DFT results

crystal  system  method  remark  result
a-Si3N4 with 4.3 NH2/nm² and 4.3 NH/nm²  reaction N-H* + Hf(NMe2)4 → N-Hf(NMe2)3* + HNMe2 (Hf(NMe2)4 = tetrakis(dimethylamido)hafnium) at a full inhibitor layer of pinacolborane (bound by HBpin + H* → BC6H12O2* + H2; 1.7 per nm²), less one molecule per cell,, 1.16 nm² supercell, gas pressure 10 Pa  transition-state theory on optB88-vdW//r2SCAN+rVV10  not checked against measurements; crowded by its periodic images; its edge-sharing tetrahedra may be unusually reactive; one patch of a glass that a learned potential made; the slab has a lower form; with estimated vibrations  Arrhenius parameter E_a for the rate constant from the adsorbed state at 250 °C 0.22 eV; log10 of the first-order rate constant for reaction of the adsorbed species, in s⁻¹, at 250 °C 10.9
bare Cu(111)  reaction Ru(C6H6)(chd) → C12H13Ru* + H* (by C-H scission; Ru(C6H6)(chd) = (benzene)(1,3-cyclohexadiene)ruthenium) at a full inhibitor layer of butanethiol (bound by BuSH → C4H9S* + ½ H2; 6.1 per nm²), 1.48 nm² cell, gas at 10 Pa  transition-state theory on optB88-vdW//r2SCAN+rVV10  not checked against measurements; a surface atom is drawn up, over an unknown barrier; from a constrained structure, not a true saddle; with estimated vibrations  Arrhenius parameter E_a for the rate constant from the adsorbed state at 250 °C 4.21 eV; log10 of the first-order rate constant for reaction of the adsorbed species, in s⁻¹, at 250 °C -27.1; log10 of the reactive sticking coefficient at 250 °C -40.9
bare TiN(100)  reaction RuCpEt(CO)2 → Ru(C5H5)(CO)2* + Et* (RuCpEt(CO)2 = dicarbonyl(cyclopentadienyl)(ethyl)ruthenium) at a full inhibitor layer of acetic acid (bound by AcOH → C2H3O2* + ½ H2; 5.6 per nm²), 1.78 nm² cell, gas at 10 Pa  transition-state theory on optB88-vdW//r2SCAN+rVV10  not checked against measurements; an unconfirmed saddle; with estimated vibrations  Arrhenius parameter E_a for the rate constant from the adsorbed state at 250 °C 2.36 eV; log10 of the first-order rate constant for reaction of the adsorbed species, in s⁻¹, at 250 °C -9.0; base-10 logarithm of the per-site forward rate in s⁻¹ at 250 °C, assuming no reverse reaction -18.2
clean Ru(0001) surface  reaction C7H5O* + H2 → benzaldehyde + H* at a full inhibitor layer of benzaldehyde (bound by benzaldehyde → C7H5O* + ½ H2; 2.5 per nm²), 1.57 nm² supercell, gas pressure 10 Pa  transition-state theory on rev-vdW-DF2//r2SCAN+rVV10  r2SCAN+rVV10 missed its lab check on layers' densities and losses; includes a rearrangement of the surface  Arrhenius parameter E_a for the rate constant from the adsorbed state at 250 °C 0.04 eV; log10 of the first-order rate constant for reaction of the adsorbed species, in s⁻¹, at 250 °C 12.3
bare amorphous HfO2 substrate  reaction [C6H7N]* + HfCl4 → [C6H7N]·HfCl4* at a full inhibitor layer of aniline (bound by aniline → C6H6N* + H*; 1.7 per nm²), 1.19 nm² supercell, gas pressure 10 Pa  transition-state theory on optB88-vdW//r2SCAN+rVV10  not checked against measurements; an unconfirmed saddle; one patch of a glass that a learned potential made; with estimated vibrations  Arrhenius parameter E_a for the rate constant from the adsorbed state at 250 °C 1.35 eV; log10 of the first-order rate constant for reaction of the adsorbed species, in s⁻¹, at 250 °C 0.1; log10 of the reverse rate constant in s⁻¹ at 250 °C 5.6; base-10 logarithm of the per-site forward rate in s⁻¹ at 250 °C, assuming no reverse reaction 0.1
amorphous Al2O3 film surface with an areal OH density of 7.2/nm²  reaction O-[C6H12BO2]* + MoO2Cl2 → O-MoO2Cl* + [C6H12BO2]Cl at a full inhibitor layer of pinacolborane (bound by HBpin + H* → BC6H12O2* + H2; 2.7 per nm²), 1.11 nm² supercell, gas pressure 10 Pa  transition-state theory on rev-vdW-DF2//r2SCAN+rVV10  not checked against measurements; an unconfirmed saddle; one patch of a glass that a learned potential made; the slab has a lower form; with estimated vibrations  Arrhenius parameter E_a for the rate constant from the adsorbed state at 400 °C 0.90 eV; log10 of the first-order rate constant for reaction of the adsorbed species, in s⁻¹, at 400 °C 4.8; log10 of the reverse rate constant in s⁻¹ at 400 °C 10.8; log10 of the reactive sticking coefficient at 400 °C -9.0
bare Co(0001)  reaction Ru(tmm)(CO)3 → C7H5O3Ru* + H* (by C-H scission; Ru(tmm)(CO)3 = tricarbonyl(trimethylenemethane)ruthenium) at a full inhibitor layer of butanal (bound by butanal → C4H7O* + ½ H2; 6.1 per nm²), 1.47 nm² cell, gas at 10 Pa  transition-state theory on rev-vdW-DF2//r2SCAN+rVV10  not checked against measurements; a structure isn't fully relaxed; from a constrained structure, not a true saddle; the inhibitors move aside, over an unknown barrier; with estimated vibrations  Arrhenius parameter E_a for the rate constant from the adsorbed state at 250 °C 4.59 eV; log10 of the first-order rate constant for reaction of the adsorbed species, in s⁻¹, at 250 °C -31.9; log10 of the reactive sticking coefficient at 250 °C -47.5
Co native oxide surface model: wurtzite CoO(0001), 5.7 OH/nm², all bridging  reaction O-H* + MoO2Cl2 → O-MoO2Cl* + HCl at a full inhibitor layer of 3-hexyne (bound by hexyne + H* → C6H11*; 2.8 per nm²), less one molecule per cell,, 1.40 nm² supercell, gas pressure 10 Pa  transition-state theory on rev-vdW-DF2//r2SCAN+rVV10  not checked against measurements; this method nearly closes the oxide's gap; with estimated vibrations  Arrhenius parameter E_a for the rate constant from the adsorbed state at 400 °C 0.63 eV; log10 of the first-order rate constant for reaction of the adsorbed species, in s⁻¹, at 400 °C 7.7; log10 of the reactive sticking coefficient at 400 °C 0.0
bare W(110)  reaction Hf(NMe2)4 → C8H23HfN4* + H* (by C-H scission; Hf(NMe2)4 = tetrakis(dimethylamido)hafnium) at a full inhibitor layer of benzoic acid (bound by PhCOOH → C7H5O2* + ½ H2; 2.0 per nm²), less one molecule per cell,, 1.48 nm² cell, gas at 10 Pa  transition-state theory on rev-vdW-DF2//r2SCAN+rVV10  not checked against measurements; with estimated vibrations  Arrhenius parameter E_a for the rate constant from the adsorbed state at 250 °C 0.27 eV; log10 of the first-order rate constant for reaction of the adsorbed species, in s⁻¹, at 250 °C 10.5; log10 of the reverse rate constant in s⁻¹ at 250 °C 8.5; log10 of the reactive sticking coefficient at 250 °C 0.0
amorphous SiO2 with a methylated surface, used as a model of SiOCH, having 2.8 Si-CH3 and 1.4 OH per square nanometer  reaction O-H* + AlHMe2 → O-AlMe2* + H2 (AlHMe2 = hydridodimethylaluminium) at a full inhibitor layer of (dimethylamino)trimethylsilane (bound by SiMe3(NMe2) + H* → SiC3H9* + C2H7N; 0.7 per nm²), 1.45 nm² supercell, gas pressure 10 Pa  transition-state theory on rev-vdW-DF2//r2SCAN+rVV10  not checked against measurements; one patch of a glass that a learned potential made; the slab may have a lower form; with estimated vibrations  Arrhenius parameter E_a for the rate constant from the adsorbed state at 250 °C 1.19 eV; log10 of the first-order rate constant for reaction of the adsorbed species, in s⁻¹, at 250 °C 1.8; log10 of the reverse rate constant in s⁻¹ at 250 °C -3.9; log10 of the reactive sticking coefficient at 250 °C -10.3
model ruthenium native oxide, disordered RuO2 on Ru(0001), OH density 3.8 per nm²  reaction O-H* + Ru(EtCp)2 → O-Ru(EtCp)* + EtCpH (Ru(EtCp)2 = bis(ethylcyclopentadienyl)ruthenium) at a full inhibitor layer of acetylacetone (enol) (bound by Hacac + OH* → C5H7O2* + H2O; 2.5 per nm²), 1.57 nm² supercell, gas pressure 10 Pa  transition-state theory on r2SCAN+rVV10  not checked against measurements; one patch of a glass that a learned potential made; with estimated vibrations  Arrhenius parameter E_a for the rate constant from the adsorbed state at 250 °C 3.64 eV; lg(A/s⁻¹) for the forward reaction of the adsorbed reactant, T = 250 °C 12.6; log10 of the first-order rate constant for reaction of the adsorbed species, in s⁻¹, at 250 °C -22.4; log10 of the reverse rate constant in s⁻¹ at 250 °C 8.1; log10 of the reactive sticking coefficient at 250 °C -28.6
amorphous MoO3 with 4.1 OH/nm² (native-oxide model for Mo) after O-H* + MoF6 → O-MoF5* + HF  reaction MoF5* + H2 → MoHF4* + HF, 1.46 nm² supercell, gas pressure 10 Pa  transition-state theory on ωB97M-V//r2SCAN+rVV10  not checked against measurements; from a constrained structure, not a true saddle; one patch of a glass that a learned potential made; the precursor's own reaction is doubtful; with estimated vibrations  Arrhenius parameter E_a for the rate constant from the adsorbed state at 250 °C 1.58 eV; log10 of the first-order rate constant for reaction of the adsorbed species, in s⁻¹, at 250 °C -3.7; log10 of the reactive sticking coefficient at 250 °C -16.3
H-terminated Si(110) (one H per top-layer Si atom)  reaction Si-H* + RuCp2 → Si-Ru(C5H5)* + CpH (RuCp2 = bis(cyclopentadienyl)ruthenium), 1.25 nm² supercell, gas pressure 10 Pa  transition-state theory on HSE06-D3(BJ)//r2SCAN+rVV10  r2SCAN+rVV10 missed its lab check on sticking probabilities  Arrhenius parameter E_a for the rate constant from the adsorbed state at 250 °C 2.47 eV; log10 of the first-order rate constant for reaction of the adsorbed species, in s⁻¹, at 250 °C -10.6; log10 of the reverse rate constant in s⁻¹ at 250 °C 10.3; log10 of the reactive sticking coefficient at 250 °C -22.6
clean Pt(111) surface  reaction Hf(NMe2)4 → C8H23HfN4* + H* (by C-H scission; Hf(NMe2)4 = tetrakis(dimethylamido)hafnium) at a full inhibitor layer of acetic acid (bound by AcOH → C2H3O2* + ½ H2; 7.2 per nm²), 1.67 nm² supercell, gas pressure 10 Pa  transition-state theory on r2SCAN+rVV10  not checked against measurements; an inhibitor lifts off the surface, over an unknown barrier; an unconfirmed saddle; includes a rearrangement of the surface; the inhibitors move aside, over an unknown barrier; with estimated vibrations  Arrhenius parameter E_a for the rate constant from the adsorbed state at 250 °C 0.67 eV; lg(A/s⁻¹) for the forward reaction of the adsorbed reactant, T = 250 °C 9.2; log10 of the first-order rate constant for reaction of the adsorbed species, in s⁻¹, at 250 °C 2.8; log10 of the reactive sticking coefficient at 250 °C -11.9
W native oxide, modeled as a-WO3 with 4.1 OH/nm²  reaction O-H* + HfCl4 → O-HfCl3* + HCl at a full inhibitor layer of 3-hexyne (bound by hexyne + H* → C6H11*; 2.7 per nm²), less one molecule per cell,, 1.46 nm² supercell, gas pressure 10 Pa  transition-state theory on HSE06-D3(BJ)//r2SCAN+rVV10  not checked against measurements; one patch of a glass that a learned potential made; with estimated vibrations  Arrhenius parameter E_a for the rate constant from the adsorbed state at 250 °C 0.59 eV; log10 of the first-order rate constant for reaction of the adsorbed species, in s⁻¹, at 250 °C 7.4; log10 of the reactive sticking coefficient at 250 °C -1.1
hydroxylated m-ZrO2(-111) surface (bridging OH density 4.5 nm⁻²) with the adsorbed O-MoOCl3* formed by O-H* + MoOCl4 → O-MoOCl3* + HCl  reaction MoOCl3* + H2 → MoHOCl2* + HCl, 1.33 nm² supercell, gas pressure 10 Pa  transition-state theory on ωB97M-V//r2SCAN+rVV10  not checked against measurements  Arrhenius parameter E_a for the rate constant from the adsorbed state at 250 °C 1.36 eV; log10 of the first-order rate constant for reaction of the adsorbed species, in s⁻¹, at 250 °C -1.5; log10 of the reverse rate constant in s⁻¹ at 250 °C 7.8; log10 of the reactive sticking coefficient at 250 °C -14.5